Calculated properties

formula  symmetry  functional  result
La₇Ac₂In₃N₃  No. 65  PBE  theoretical density 7.17 g/cm3; cohesive energy 4.81 eV/atom; Fermi-level density of states 0.51 per eV per atom
Ag2Si2O5  Pc  r2SCAN  theoretical density 4.61 g/cm3; cohesive energy 5.28 eV/atom